First-principles data

Formula; Space group; Case; Functional; Remark; Result
clean W(110) surface; -; "reaction Ru(tmm)(CO)3 → Ru(tmm)(CO)2* + CO* (Ru(tmm)(CO)3 = tricarbonyl(trimethylenemethane)ruthenium) at a full inhibitor layer of pyridine (bound by pyridine → C5H4N* + ½ H2; 4.7 per nm²), 1.48 nm² cell"; r2SCAN+rVV10; "not checked against measurements; a higher saddle may lie on the way; an unconfirmed saddle; the inhibitors move aside, over an unknown barrier"; "transition-state energy relative to the separated reactants 2.23 eV; reaction barrier from the adsorbed state 2.72 eV; ΔE_TS, inhibited minus uninhibited surface, each at its best site 7.96 eV"
substitution step from [B(OH)3] + C6H8O7 to [B(C6H6O7)(OH)(H2O)] + H2O in water; -; ligand, in any protonation state: citrate; ωB97M-V/C-PCM//B3LYP-D4 with no outer waters; not checked against measurements, and ωB97M-V/SMD's mean absolute error on binding constants is 8.1 log units; log10(K_eq) at T = 25 °C -4.0
NH2/NH-terminated β-Si3N4(0001) (6.0 NH2 nm⁻², 6.0 NH nm⁻²); -; "reaction N-MoCl4* + NH3 → N-MoCl3(NH2)* + HCl (co-reactant's ligand exchange; following N-H* + MoCl5 → N-MoCl4* + HCl; the grafted Mo is bonded to one N of the surface; one surface proton has also moved), 1.50 nm² cell"; transition-state theory on r2SCAN+rVV10; "this method missed its lab check on barriers; the products lie above the transition state"; log10 k_ads→TS (k in s⁻¹) at 400 °C 4.3
L10 CuAu; P4/mmm; -; RPBE + Boltzmann transport; "the same calculation in r2SCAN missed its lab check; the lattice has imaginary phonons at 295 K in one or more functionals"; "a-axis phonon-limited resistivity at 295 K 3.29 uOhm cm; c-axis phonon-limited resistivity at 295 K 3.56 uOhm cm; phonon-limited electrical resistivity at 295 K, averaged over directions 3.38 uOhm cm"
aluminum-doped germanium (Fd-3m) with a substitutional dopant concentration of 6.8×10²⁰ cm⁻³ (1.56 at.%); -; periodic array of neutral dopants, at the undoped r2SCAN lattice, no spin-orbit coupling, conduction band edge taken at L; LAK on r2SCAN geometries; not checked against measurements; computed undoped host band gap 0.754 eV
ferroelectric orthorhombic HfO2; -; vacant oxygen site, on the O site with 4 Hf neighbours at a mean 2.18 Å, net spin 0 μB at charge +2 and 1 μB at charge +1, in a metastable form at charge +1; DD-r2SCAN; -; "mass-weighted structural difference ΔQ = (Σ m_i ΔR_i²)^½ between charge states +2 and +1 5.28 amu^½ Å; ΔR_max between charge states +2 and +1 0.30 Å"
SiO surface species on a Mo5Si3(110) slab with silicon termination; -; -; RPBE//rev-vdW-DF2; the same calculation in rev-vdW-DF2 missed its lab check; "adsorption energy E_ads (negative = bound) -1.66 eV; energy of formation from H2O(g), SiH4(g) and H2(g) -0.30 eV"
Langmuir–Hinshelwood step MoO2Cl2* + AlH2* → AlH2Cl* + MoO2Cl* on Mo(110); -; -; optB88-vdW//rev-vdW-DF2; "the same calculation in rev-vdW-DF2 missed its lab check; close to its periodic image, so may depend on the cell's size; only an estimate, as no saddle converged"; activation energy E_a (reference: reactants adsorbed separately) 0.52 eV
subsurface H interstitial at the Ir(211) stepped surface; -; 1.4 H atoms/nm², most stable site 2.15 to 4.3 Å deep; rev-vdW-DF2; -; "largest atomic displacement in the host lattice 0.07 Å; host deformation energy 0.15 eV"
gas-phase reaction WCl3(NMe2)3 → WCl3(NMe2)2 + NMe2; -; -; a collision-limit estimate on ωB97M-V//PBE0-D3(BJ); "not checked against measurements; unsure, as CCSD(T) disagrees"; "upper-bound log10 k(p→∞) at 200 °C, with k in s⁻¹ 0.4; upper-bound log10 k(p→∞) at 300 °C, with k in s⁻¹ 3.9; upper-bound log10 k(p→∞) at 400 °C, with k in s⁻¹ 6.3"
low-density amorphous InGaZnO4 (5.53 g/cm³); -; "O atom (bonded to 1 In, 1 Ga and 1 Zn; 2.86 Å from the defect) at an O vacancy (charge +2; the missing O was bonded to 2 Ga and 1 Zn; nearest metals Ga at 1.8 Å, Zn at 2.0 Å, Ga at 2.1 Å, Ga at 3.3 Å and Ga at 3.7 Å)"; HSE06 on r2SCAN geometries; "such values missed their lab check; a learned potential made the glass"; NQCC C_Q for ¹⁷O 4.53 MHz
MoP; P-6m2, hexagonal; isolated 1.11 nm thick (0001) slab, 7 atomic layers, both faces Mo-terminated, with 5.5 O atoms/nm² adsorbed in an ordered layer on the top face; PBEsol on rescaled r2SCAN geometries; -; electronic density of states D(E_F) per atom of the conducting material 0.807 states/(eV atom)